DFT results

[r2SCAN] Cu₂SiSe₃ in Cc: compression modulus = 72 GPa
[r2SCAN] ErIn(BO₃)₂ in R3̄: shear modulus μ = 71 GPa, tensile modulus = 186 GPa
[r2SCAN0] Ba₂₄Sr₁₁AlO₃₆ in Pm: average volume per atom = 20 A^3/atom
[r2SCAN] Fe3Al3Ge2 in P-1, (01-1) surface: work function φ = 4.4 eV
[r2SCAN] D022-Mn3Ge in I4/mmm, (112) surface: E_surf = 1.2 J m-2
[r2SCAN] Tl2HfO3 in P21/m, (100) surface: energy change upon H₂O adsorption on a metal or metalloid ion = -0.54 eV, energy change upon NH₃ adsorption on a metal or metalloid ion = -0.34 eV, adsorption energy difference (H₂O minus NH₃) at a metal or metalloid cation site = -0.20 eV
[r2SCAN] SrPbGeO₄ in P2₁2₁2₁: compression modulus = 64 GPa
[r2SCAN] V₄SiC₂ in P6₃/mmc, face: (1 0 0): E_surf of the energetically most favourable (100) termination = 2.41 J m-2, work function of the most stable (100) termination = 4.26 eV
[r2SCAN] LiSc₄O₅ in I4/m: net spin moment = 0.0 μ_B/atom
[r2SCAN+U] α-Fe₂O₃, (011̄2)-oriented surface: E_surf = 1.3 J m-2; vs expt.: Fe2O3 (R-3c): mean surface energy 1.35 J/m² (300 K)
[HSE06] InGaN₂ in Pmc2₁: E_form = -0.2 eV/atom
[r2SCAN] BaCu₁₀P₄ in C2/m, point defect Niᵢ (remark: with one Cu atom pushed out of its site): relaxation volume of one Ni interstitial = 15.2 Å3
[r2SCAN] Mo₄GaAlC₂ in P6̄m2: shear modulus μ = 113 GPa, tensile modulus = 286 GPa
[r2SCAN] Au₃Zn in Pm3̄m: compression modulus = 146 GPa
[r2SCAN] MnBe₃ in P4/mmm: mass density = 3.93 g cm⁻³, signed distance to the hull of all other phases (positive above) = 72 meV atom⁻¹, cohesive energy per atom = 3.77 eV/atom, density of states at the Fermi level = 0.32 per eV per atom
[r2SCAN+U] Zn2FeTi2Sb(PO4)6 in P1: E_form = -2.4 eV/atom
[PET-OMat, by classical dynamics at 300 K] MgCo₂(PO₄)₂ in P2₁/c, temperature: 1600: linear thermal expansion coefficient at 300 K from molecular dynamics with a universal interatomic potential = 11.6 ppm/K
[HSE06] monoclinic AlNbO₄: calculated Eg^dir = 5.47 eV, mass density = 4.36 g cm⁻³, signed distance to the hull of all other phases (positive above) = -31 meV atom⁻¹
[r2SCAN] Heusler ScPt₂In, (111)-oriented surface: E_surf = 1.4 J m-2
[r2SCAN+rVV10] ScCuIn₂ in Cmcm, (021)-oriented surface: work function φ = 4.0 eV
[HSE06] Mg₂GaPN₄ in I4̄: E_form = -0.9 eV/atom
[r2SCAN] BaPdGe₃ in I4mm, (102)-oriented surface: E_surf = 0.8 J m-2
[r2SCAN] Ga₂AlAsTe₃ in Cm: shear modulus μ = 25 GPa, tensile modulus = 62 GPa
[HSE06] K₂AlF₅ in P4/mmm: calculated Eg^dir = 8.70 eV